Calculated properties

formula, space group, case, functional, remark, result
tetragonal ISe8Ta2, I422, at the r2SCAN equilibrium geometry, LAK + Boltzmann transport with a constant mean free path, "the same calculation in r2SCAN missed its lab check; without dispersion, so weakly bound layers or chains may lie too far apart; the mean Hall coefficient's sign depends on the scattering that is assumed; may not be converged; so anisotropic that a polycrystal's value can lie far from the mean; numerically unsure, as it hardly conducts in one direction", "initial slope dρ_H/dB of the ordinary Hall resistivity for B ∥ a at 295 K (negative if electron-like) 22.5 ×10⁻¹⁰ m³/C; 295 K low-field ordinary Hall coefficient (B along c, electrons negative, holes positive) -367 ×10⁻¹⁰ m³/C; ordinary ⟨RH⟩ (295 K, B → 0, orientation average) -107 ×10⁻¹⁰ m³/C"
reaction Ru(EtCp)2* → Ru(cyclo[C(CHCH3)CHCHCHCH])(EtCp)* + H* on Ru/Si-terminated CsCl-type RuSi(110), -, -, rev-vdW-DF2, -, d(C–H) at the transition state for the bond being cleaved 1.72 Å; TS imaginary mode frequency with a frozen slab (absolute value) 581 1/cm; net QTAIM charge on the adsorbate in the transition state -0.09 e; zero-point vibrational energy correction to the forward reaction barrier -0.15 eV
gaseous SiH3(OH), -, name: silanol, ωB97M-V//ωB97X-D3(BJ), -, positive-ion energy change on relaxing from the neutral's geometry -0.50 eV
gas-phase reaction [Zr(SiH3)4]2 → 2 Zr(SiH3)4, -, -, a collision-limit estimate on PBE0-D3(BJ), "not checked against measurements; a species has a lower, rearranged form", log10 of an upper bound on the high-pressure rate constant in s⁻¹ at 200 °C -26.4; log10 of an upper bound on the high-pressure rate constant in s⁻¹ at 300 °C -17.5; log10 of an upper bound on the high-pressure rate constant in s⁻¹ at 400 °C -11.3
PSG with a 1:8 P:Si atomic ratio (modeled as Si32P4O74), -, "one HCl molecule, closest guest–host pair H···O at 1.36 Å, in one cell's bottleneck, bounded by a ring of 8 Si, 2 P and 10 O and centred 2.03 Å from the nearest atom of the glass without the guest", r²SCAN on r²SCAN+rVV10 geometries, "not checked against measurements; the glass is a bond-switching model; for the intact gas, which may also react with the glass", energy barrier for permeation from the gas phase to the highest saddle point on the most favourable path through the glass 0.86 eV; energy barrier for diffusion along the easiest path through the glass (highest point minus lowest-energy site) 1.10 eV
isolated neutral Se–Tl atom pair, -, "head-on approach along the lowest potential curve found, at the stated c.m. energy", scalar-relativistic CCSD(T), "not checked against measurements; lacks spin-orbit coupling, which matters here", turning-point distance for a collision energy of 1 eV 1.936 Å; turning-point distance for a collision energy of 3 eV 1.850 Å; turning-point distance for a collision energy of 10 eV 1.677 Å; turning-point distance for a collision energy of 30 eV 1.457 Å; turning-point distance for a collision energy of 100 eV 1.186 Å
OCHNCHC(O)O* → CHNCHO* + CO2* on Cu(111), -, -, rev-vdW-DF2, not checked against measurements, energy of reaction with all species adsorbed separately 0.52 eV
cyclo-CH(O)CH2CH2CHCHCH2CH2CH adsorbed on Ir(111), -, -, rev-vdW-DF2, "some starts fell apart, so it may be short-lived", "net atoms-in-molecules (AIM) charge of the adsorbate -0.55 e; ΔWF on adsorption, 1.03 nm² per adsorbate -1.20 eV; highest harmonic wavenumber of the adsorbate 2956 1/cm"
gas-phase ion-pair formation e⁻ + GeMe3(NCO) → GeMe3⁺ + NCO⁻ + e⁻, -, -, ωB97M-V//ωB97X-D3(BJ), not checked against measurements, reaction threshold energy from thermochemistry at 0 K 7.27 eV
Ag atom dissolved interstitially in amorphous Na2Si2O5, -, "net charge +2, Fermi energy at midgap, cell average over ground-state sites", DFT-r2SCAN, not checked against measurements; a learned potential made the glass, solution energy with respect to elemental bulk Ag 3.89 eV; dissolution energy with respect to a free Ag atom 1.02 eV
amorphous SiO2 with 4.1 OH per nm², -, "full inhibitor layer of pivalic acid (bound by tBuCOOH + OH* → C5H9O2* + H2O), 1.45 nm² cell, 2.8 molecules per nm²", r²SCAN+rVV10, this method missed its lab check on layers' densities and losses; one patch of a glass that a learned potential made; the slab has a lower form, total reaction energy of the layer divided by its number of molecules -0.04 eV; reaction energy of putting back the most weakly held molecule 0.03 eV
"near-interface regular In–O bond, a-Al2O3 on a-InGaZnO4", -, "3.3 Å into the amorphous InGaZnO4 from interface 2, total charge 0, reaction: In-O + H2 → In-H + H-O", DFT-HSE06, one path at one site in one model; may include a change elsewhere in the stack; not checked against measurements, initial-state energy relative to the isolated neutral site and gas-phase H2 0.37 eV; energy of the transition state with respect to the neutral site plus free H2 1.32 eV